Computed values

crystal	system	functional	remark	result
non-crystalline InGaZnO4	O atom (bonded to 3 In and 1 Zn; 3.81 Å from the defect) at an O vacancy holding one H (charge -1; as H on metal; the missing O was bonded to 1 In, 1 Ga and 1 Zn; nearest metals Zn at 1.7 Å, In at 1.9 Å, Ga at 2.3 Å, Ga at 2.6 Å and Ga at 3.1 Å)	DFT-r2SCAN	such values missed their lab check; a learned potential made the glass; it may ionize in a larger cell; metals trap two of the electrons, and in HSE06 such forms are almost never as stable as charge +1	quadrupole coupling C_Q of ¹⁷O -2.94 MHz; field-gradient asymmetry η 0.81
amorphous Ga-Zn-O with Ga:Zn = 2:1	O atom (bonded to 2 Ga and 1 Zn; 3.54 Å from the defect) at an O vacancy holding one H (charge +1; as H on metal; the missing O was bonded to 2 Ga and 1 Zn; nearest metals Ga at 1.7 Å, Zn at 3.0 Å, Ga at 3.0 Å, Ga at 3.2 Å and Ga at 3.5 Å)	LAK on r2SCAN geometries	such values missed their lab check; a learned potential made the glass; includes a lasting rearrangement of the glass	quadrupole coupling C_Q of ¹⁷O 4.92 MHz
amorphous In-Ga-Zn oxide (In:Ga:Zn = 2:1:2)	O atom (neighbours Ga at 1.91 Å (which has 3 O), Ga at 1.98 Å (5 O), Zn at 2.03 Å (4 O), In at 2.29 Å (6 O); 2.97 Å from the defect) at an O vacancy (charge 0; the missing O was bonded to 1 In, 1 Ga and 1 Zn; nearest metals Ga at 1.6 Å, In at 1.6 Å, Zn at 2.0 Å, In at 3.3 Å and Zn at 3.4 Å)	HSE06 on r2SCAN geometries	such values missed their lab check; a learned potential made the glass	quadrupole coupling C_Q of ¹⁷O -1.87 MHz; field-gradient asymmetry η 0.81
amorphous Ga-Zn-O with Ga:Zn = 1:2	O atom (bonded to 1 Ga and 3 Zn; 2.78 Å from the defect) at an O vacancy holding two H (charge 0; as two H on metals; the missing O was bonded to 1 Ga and 3 Zn; nearest metals Ga at 1.8 Å, Zn at 2.1 Å, Zn at 2.2 Å, Zn at 3.1 Å and Zn at 3.2 Å)	DFT-r2SCAN	such values missed their lab check; a learned potential made the glass; includes a lasting rearrangement of the glass	quadrupole coupling C_Q of ¹⁷O 3.18 MHz; field-gradient asymmetry η 0.80
amorphous In-Ga-O with In:Ga = 1:5	O atom (bonded to 1 In and 2 Ga at 1.80 to 2.46 Å), no defects, quench #6	LAK on r2SCAN geometries	such values missed their lab check; a learned potential made the glass	quadrupole coupling C_Q of ¹⁷O -4.47 MHz
amorphous In2O3	O atom (bonded to 3 In at 2.05 to 2.12 Å), defect-free, quenched sample 6	LAK on r2SCAN geometries	such values missed their lab check; a learned potential made the glass	quadrupole coupling C_Q of ¹⁷O 3.63 MHz
amorphous In-Ga-Zn oxide (In:Ga:Zn = 2:1:3)	O atom (bonded to 2 In and 2 Zn; 3.80 Å from the defect) at an O vacancy holding one H (charge -1; as H on metal; the missing O was bonded to 3 In and 1 Zn; nearest metals In at 2.0 Å, Zn at 2.4 Å, In at 2.4 Å, In at 2.5 Å and Zn at 2.9 Å)	LAK on r2SCAN geometries	such values missed their lab check; a learned potential made the glass; metals trap two of the electrons, and in HSE06 such forms are almost never as stable as charge +1; includes a lasting rearrangement of the glass	quadrupole coupling C_Q of ¹⁷O 3.52 MHz
amorphous In-Ga-Zn oxide (In:Ga:Zn = 1:1:2)	O atom (bonded to 2 In and 2 Zn; to 1 In and 3 Zn without the defect; 3.24 Å from the defect) at an O vacancy with one H 3.7 Å away (charge -1; as H on metal; the missing O was bonded to 2 Ga and 1 Zn; the metals nearest to the vacant site are Zn at 1.4 Å, In at 1.9 Å, Zn at 2.3 Å, Ga at 3.0 Å and Zn at 3.3 Å)	DFT-r2SCAN	such values missed their lab check; a learned potential made the glass; metals trap two of the electrons, and in HSE06 such forms are almost never as stable as charge +1	quadrupole coupling C_Q of ¹⁷O 4.13 MHz; field-gradient asymmetry η 0.41